DFT results

SeF in P1 by r2SCAN+rVV10 → ΔE(VB1–VB2) 0.45 eV